Calculated properties

gas-phase dissociative electron attachment e⁻ + SiH3(OtBu) → SiH3⁻ + OtBu
functional: B2GP-PLYP-D3(BJ)//ωB97X-D3(BJ)
remark: not checked against measurements
thermodynamic threshold energy at 0 K: 3.52 eV

amorphous Si3N4 with 4.3 NH2 and 4.3 NH per nm², tetrakis(dimethylamido)hafnium adsorbed on a full inhibitor layer of butanoic acid (bound by nPrCOOH + NH2* → C4H7O2* + NH3; 4.3 per nm²), less one molecule per cell,, 1.16 nm² cell
functional: transition-state theory on ωB97M-V//r²SCAN+rVV10
remark: not checked against measurements; one patch of a glass that a learned potential made; the slab has a lower form; with estimated vibrations
Arrhenius Ea for molecular desorption at 250 °C: 0.72 eV
150 °C rate constant for desorption as the intact molecule, as log10(k/s⁻¹): 10.5
250 °C rate constant for desorption as the intact molecule, as log10(k/s⁻¹): 12.2

reaction Al(C2H5)(acac)* → Al(acac)* + C2H5* on Al/Co-terminated CoAl(110), acac: acetylacetonate
functional: optB88-vdW//rev-vdW-DF2
remark: this method puts whole depositions too far uphill; the program warned about an electronic state
reaction energy relative to isolated adsorbed species, without coadsorbate interactions: 0.30 eV

anatase titania, substitutional aluminum on the titanium site adjacent to hydrogen at an interstitial site, charge 0, C1 symmetry, local vibrational mode: the highest of 2, mainly a stretch of O-H
functional: HSE06 at r²SCAN's lattice
ν_harm: 3643 cm^-1

H2O adsorbed on bare GaN(10-10), coverage 1.01 per nm², reacted: split into OH (on Ga) and H (on N), 1 O-H bond opened
functional: ωB97M-V//r²SCAN+rVV10
remark: not checked against measurements
reactive adsorption energy from the gas (negative if exothermic): -2.50 eV

one Ru atom on suspended single-layer 1H-TaS2 with one O substituting for S on the upper side, deposited from above, final relaxed position
functional: rev-vdW-DF2
remark: the same calculation in r2SCAN+rVV10 missed its lab check
height relative to the layer mid-plane (negative below): 1.71 Å

gas-phase reaction SiH3OH → SiHOH + H2
functional: CCSD(T)//PBE0-D3(BJ)
remark: the same calculation in ωB97M-V missed its lab check on main-group barriers
ΔH‡_298 (single step): 271.1 kJ mol⁻¹

gas-phase ligand exchange Si(CH3)3(N(CH3)2) + SiH2Cl2 → SiCl(CH3)3 + SiH2ClN(CH3)2
functional: transition-state theory with Eckart tunneling on ωB97M-V//ωB97X-D3(BJ)
remark: not checked against measurements
log₁₀ reaction probability per collision (100 °C, high-pressure limit): -18.6
log₁₀ reaction probability per collision (200 °C, high-pressure limit): -16.3
log₁₀ reaction probability per collision (300 °C, high-pressure limit): -14.7
log₁₀ reaction probability per collision (400 °C, high-pressure limit): -13.6

reaction H2* → 2 H* on Ir(111) precovered with 1.2 (MeCp) per nm², simulation cell of 1.61 nm² in the surface plane
functional: harmonic transition-state theory on r²SCAN+rVV10//rev-vdW-DF2
remark: the same calculation in rev-vdW-DF2 missed its lab check on clean surfaces' barriers; a stray imaginary mode, so a lower structure may lie near; the saddle is mainly another motion than the bond's breaking
log10(k1/s⁻¹), forward step, T = 200 °C: 11.7
log10(k1/s⁻¹), forward step, T = 300 °C: 11.9
log10(k1/s⁻¹), forward step, T = 400 °C: 11.9
log10 of the reverse rate coefficient in s⁻¹ per surface site at 300 °C, for unit coverages of the reacting species: 5.8
log10 of the reactive sticking coefficient at 300 °C, neglecting site blocking by the layer: -0.4

gas-phase electron–TaCl4I collision process yielding the TaCl3I⁺ fragment ion, a neutral Cl atom and 2 free electrons
functional: r²SCAN-D4//ωB97X-D3(BJ)
remark: not checked against measurements
thermodynamic threshold energy at 0 K: 10.59 eV

indium zinc oxide (amorphous, 5 In per 1 Zn), In atom (bonded to 6 O at 2.10 to 2.36 Å), no defects, quench #1
functional: r2SCAN
remark: such values missed their lab check, which had only other elements; a learned potential made the glass
nuclear quadrupole interaction constant C_Q(¹¹⁵In): 191 MHz
η (EFG): 0.54

polar orthorhombic HfO2 (space group 29) with cation-site Sm at 6.25% and compensating O vacancies on 1.56% of the O sublattice, relaxed lattice parameters and positions (zero stress), one Hf30Sm2O63 SQS, no configurational averaging
functional: LDA
εr^S (static, mean): 21.5
low-frequency dielectric constant along [100], the long axis, at constant strain: 19.1
ε22^S (static): 23.2
ε33^S (static, polar axis c): 22.2

alpha-quartz silicon dioxide (space group P3221, trigonal), vacant oxygen site, charge -1, spin 1/2, about C1 symmetry, nucleus: Si with 3 O at 1.67 to 1.70 Å and 1 Si at 2.43 Å, with the most spin
functional: r²SCAN on HSE06 geometries
remark: a lower, rearranged state exists; the isotropic part lacks core polarization
²⁹Si Fermi contact term: -644 MHz
²⁹Si dipolar hyperfine coupling T (A∥ = a_iso + 2T): -31.7 MHz

bare W(100) slab, one impact of a neutral 25 eV He atom, incident along the normal, on a line that passes 1.08 Å from W at the top and 1.44 Å from W 1.5 Å below the top, slab at 0 K
functional: r²SCAN molecular dynamics
remark: not checked against measurements; one trajectory, not a mean
He kinetic energy after reflection: 20.54 eV
percentage of initial kinetic energy retained by the reflected helium: 82.2 %
polar emission angle of reflected helium, measured from the target normal: 17 °
angle between the incident and final velocities of the scattered He: 163 °

oxygen vacancy in amorphous gallium–zinc oxide (Ga:Zn atomic ratio 5:1), N = 174 atoms, sample 8
functional: HSE06 + transition-state theory with r²SCAN prefactors
remark: a learned potential made the glass; not checked against measurements
Ea(D) of the defect (q = +2, 100–400 °C): 1.87 eV
lg(D0 / cm² s⁻¹), charge state +2, Arrhenius fit over 100–400 °C: -1.3

acac ligand detachment from Rh(acac)3* to give Rh(acac)2* + acac* on Rh(111) with Si preadsorbed at 10.2 × 10¹⁴ atoms/cm², 1.57 nm² cell, acac: acetylacetonate
functional: RPBE//rev-vdW-DF2
remark: the saddle is mainly another motion than the bond's breaking
TS energy vs. gas-phase reactant: 0.68 eV